DFT results

Q: What does r²SCAN give for Al2MoO6 [P42/mnm] (remark: without LO-TO splitting)?
A: The highest phonon wavenumber at q = 0 (without LO–TO splitting) is 873 cm-1.

Q: What does PBE+U give for Fe2NiAs2O8 [No. 14]?
A: The net magnetic moment μ is 0.00 μB per atom.

Q: What does PET-OMat-S+D3(BJ) (machine-learned potential) give for Ga2PAs [No. 156] (uniaxial strain ∥ [0001]: -0.8%)?
A: The volume is 21.4 Å³/atom.

Q: What does PBEsol give for TiSSe [No. 164]?
A: The average DOS within approximately ±0.4 eV of the Fermi level is 0.413 states/eV per atom.